With DFT (r2SCAN), we obtain for an H atom (neighbours In at 1.90 Å (which has 5 O), Zn at 1.96 Å (3 O), In at 1.98 Å (4 O); nearest O at 2.60 and 2.65 Å) at an O vacancy holding two H (charge 0; as two H on metals; the missing O was bonded to 3 In and 1 Zn; nearest metals In at 1.8 Å, Zn at 2.0 Å, In at 2.2 Å, In at 2.6 Å and Ga at 3.5 Å) in amorphous InGaZnO4 (remark: such values missed their lab check, which had only other elements; a learned potential made the glass; includes a lasting rearrangement of the glass) a C_Q(²H) of 0.053 MHz and an electric field gradient asymmetry parameter of 0.47.